DFT results

| Crystal | Space group | Case | Method | Remark | Result |
|---|---|---|---|---|---|
| IrPbF7 | P-1 | 193Ir Mössbauer spectroscopy | r2SCAN+rVV10 | - | iridium quadrupole splitting Δ 5.83 mm/s; Ir-site Vzz 37.7 ×10²¹ V/m²; asymmetry parameter η of the Ir EFG tensor 0.14 |
| VCaP4O12 | C2/c | 300 K | r2SCAN+U | - | lattice thermal conductivity 2.0 W/m·K; κL (isotopically pure) 2.0 W/m·K; κph with boundary scattering for 100 nm grains 1.7 W/m·K; lattice contribution to the thermal diffusivity 0.99 mm²/s; anharmonic linewidth/frequency (heat-capacity-weighted, %) 2.1 |
| HgRb2O | Cm | - | r2SCAN+rVV10 shifted to the HSE06 gap | - | α_dir(589 nm) 21 per μm |
| Fe2ZrBC | Cmcm | - | r2SCAN + spin-orbit coupling | - | Fe orbital magnetic moment (spin quantization axis along b) 0.053 μ_B; B orbital magnetic moment (spin quantization axis along b) -0.004 μ_B; orbital moment of Fe for a-axis magnetisation 0.037 μ_B; orbital moment of B for a-axis magnetisation -0.002 μ_B |
| LaPd2Zn3 | P6/mmm | - | r2SCAN | - | lowest-energy plasmon 11.21 eV; width of the hyperbolic region 0.00 eV |
| AlSb | F-43m | Mn on Al's site, in the growth that favours it most | r2SCAN+rVV10 with HSE06 band edges | - | charge-state 0 formation energy (EF at the VB maximum) 1.22 eV |
| BiSr3N | Pm-3m | Bi vacancy | DD-RSH-CAM | further charges may be stable | (2+/+) level relative to the valence band maximum 0.19 eV; (2+/+) level's depth below the conduction band minimum 0.77 eV; (+/0) level relative to the valence band maximum 0.96 eV; (+/0) level's depth below the conduction band minimum 0.00 eV |
| RuSc3Na4O8 | R-3m | - | r2SCAN | - | mean Bader atomic volume of sodium 7.7 Å³; mean Bader atomic volume of scandium 8.3 Å³; mean Bader atomic volume of ruthenium 12.8 Å³; mean Bader atomic volume of oxygen 14.2 Å³ |
| La4CoAu2 | C2/m | - | r2SCAN | - | Au-site Vzz 12.1 ×10²¹ V/m²; asymmetry parameter η of the Au EFG tensor 0.48 |
| CaGe2 | P-3m1 | electrons | r2SCAN + spin-orbit coupling | The undoped crystal's own electrons and holes change the coefficient by 10 μV/K or more up to 10²¹ per cm³ at 300 K, up to 10²¹ at 600 K and up to 10²¹ at 900 K, and the second set's often at heavier doping and lower temperature too. Those values hang on the overlap, and on giving electrons and holes the same relaxation time. r2SCAN can close a real gap. HSE06 gives these bands no gap | (S²σ/τ)_max at T = 300 K 7.1 ×10¹⁰ W/(m K² s); (S²σ/τ)_max at T = 600 K 26 ×10¹⁰ W/(m K² s); (S²σ/τ)_max at T = 900 K 48 ×10¹⁰ W/(m K² s) |
| BaYCr2O8 | C2 | - | r2SCAN+U | - | V/N 17.2 Å³ per atom |
| Sc2IrIn | P4/mmm | 193Ir Mössbauer spectrum | r2SCAN | - | iridium quadrupole splitting Δ 1.24 mm/s; Ir-site Vzz 8.05 ×10²¹ V/m²; asymmetry parameter η of the Ir EFG tensor 0.00 |
| Pt2Ir3Co2 | Cmmm | - | r2SCAN + spin-orbit coupling | - | Co orbital magnetic moment (spin quantization axis along b) 0.086 μ_B; Pt orbital magnetic moment (spin quantization axis along b) 0.059 μ_B; orbital moment of Co for a-axis magnetisation 0.069 μ_B |
| GaPdSc3 | Cmcm | - | r2SCAN | - | TCW 458 K; minimum spin-wave velocity 19 km/s |
| a-Sb24Se39S21Te16 | - | - | r2SCAN with HSE06's shift | - | calculated Tauc bandgap Eg 1.226 eV; refractive index (1550 nm) 3.144 |
| Sn2Ba6P | P2_1/c | - | r2SCAN | - | VB1–VB2 splitting in the spin channel of the VBM 0.00 eV |
| OsHgCa2O6 | R3 | - | r2SCAN shifted to the HSE06 gap | - | α_dir(589 nm) 30 per μm |
| Au2MgCaBa | I-4m2 | 197Au Mössbauer spectroscopy | r2SCAN | - | gold quadrupole splitting Δ 2.91 mm/s; Au-site Vzz 25.8 ×10²¹ V/m²; asymmetry parameter η of the Au EFG tensor 0.62 |
| MgSrBaSi2O7 | P2_1 | La on the Ba site, under the most favorable growth conditions for the defect | r2SCAN with HSE06 band edges | further charges may be stable | defect formation energy E^f for a mid-gap Fermi level -0.83 eV |
| Sr2AuUS5 | Cmc21 | - | r2SCAN | - | Au-site Vzz 30.3 ×10²¹ V/m²; asymmetry parameter η of the Au EFG tensor 0.83; abs(CQ) for Au 401 MHz; highest nuclear quadrupole resonance frequency of gold 222 MHz |
| Au2La2Ca3 | C2/m | 197Au Mössbauer spectroscopy | r2SCAN | - | gold quadrupole splitting Δ 2.31 mm/s; Au-site Vzz 19.7 ×10²¹ V/m²; asymmetry parameter η of the Au EFG tensor 0.82 |
| GaCs9O4 | I4/mcm | - | HSE06 | - | calculated VBM–CBM gap 0.06 eV |
| InTi2Cl8 | C2/m | - | r2SCAN+U+rVV10 shifted to the HSE06 gap | - | RI (long-wavelength limit) 3.57; ideal solar conversion efficiency of a 0.5 micron thick PV cell without phonon-assisted absorption 0.9 % |
| Co3Cu4YO12 | Im-3 | - | r2SCAN | - | critical temperature for antiferromagnetic order 502 K; TCW -214 K; magnon bandwidth 345 meV; maximum magnon velocity v_max 28 km/s |